Within CCSD(T) with measured sublimation enthalpies, the reaction MoO2(acac)2(g) + 7/4 BH3(g) → Mo(s) + 7/4 BH2OC(CH3)(CHC(CH3)(O))(g) + 5/4 CO2(g) + 7/4 H2(g) (acac: acetylacetonate) is found to have a reaction enthalpy ΔH at T = 298 K of -2.39 eV. Re substituting for Ti in amorphous TiN (site average) was studied in RPBE on r2SCAN geometries (remark: not checked against measurements; a learned potential made the glass), where its formation energy of the substitutional atom, bulk Re and Ti references equals 3.19 eV. the oxidative attack of peracetic acid on the Si–Ge bond of Si(GeH3)(OH)2–GeH3 (a cluster mimicking SiGe) in aqueous medium (1 M etchant, +3 explicit H2O, multi-step oxidation) was studied in LC-ωPBE-D3(BJ)/SMD//B3LYP-D4 (remark: this method missed its lab check), where its Gibbs energy change ΔG for forming the prereaction complex from the separated reactants at 25 °C equals 16.6 kJ mol⁻¹, its free energy of TS1 with respect to the isolated reactants at 25 °C (Si–O formation with 2 H transfers) equals 74.7 kJ mol⁻¹, its Gibbs energy of the addition intermediate at 25 °C measured from the isolated reactants equals 72.5 kJ mol⁻¹, its ΔG(TS2) vs. separated reactants (Ge–O forming, Si–Ge and O–O breaking, 25 °C) equals 85.7 kJ mol⁻¹ and its ΔG of the product complex vs. separated reactants (25 °C) equals -452.8 kJ mol⁻¹. Within PBEsol on rescaled r2SCAN geometries, an additional N atom in a-WSi2 (in one cell, at the highest saddle of the easiest endless path, with nearby atoms Si 1.79, Si 1.85, Si 1.99, W 2.35 Å away, without zero-point energy) (remark: not checked against measurements; for H in metallic glasses such barriers are mostly above the measured ones; a learned potential made the glass) is found to have an overall activation barrier per atom for permeation from N2 in the gas phase of 0.95 eV and an activation energy for diffusion of 1.56 eV. Within r2SCAN+rVV10, a single sulfur atom on a perfect, unsupported hexagonal SiO2 double layer (remark: barely checked against measurements) is found to have an E(host) + E(free atom) − E(host + atom) at the lowest-energy site of 0.32 eV. Within HSE06, V_N near the Al2O3/Al0.25Ga0.75N(0001) interface (Al2O3 on Ga-face Al0.25Ga0.75N(0001), interface 1, 1.5 Å deep in the Al0.25Ga0.75N, 1 Al + 3 Ga neighbours) (remark: one site in one model; this method missed its lab check) is found to have an isotropic hyperfine coupling constant A_iso of the 69Ga nucleus with the most spin density, charge state 0 of 2493.6 MHz. HCN adsorbed on Si-terminated hexagonal MoSi2(10-11) was studied in rev-vdW-DF2, where its change in zero-point energy upon adsorption equals 0.11 eV, its Bader charge on the adsorbate (net) equals -2.16 e, its adsorption-induced work function shift Δφ for a surface area of 1.07 nm² per adsorbate equals -0.16 eV and its highest harmonic wavenumber of the adsorbate equals 3020 1/cm. a free pair of neutral chromium and ruthenium atoms (collision: head-on, energy: CM frame, electronic state: lowest found) was studied in scalar-relativistic r2SCAN (remark: not checked against measurements), where its r_min at 1 eV equals 1.563 Å, its r_min at 3 eV equals 1.499 Å, its r_min at 10 eV equals 1.373 Å, its r_min at 30 eV equals 1.213 Å, its r_min at 100 eV equals 0.998 Å and its r_min at 300 eV equals 0.797 Å.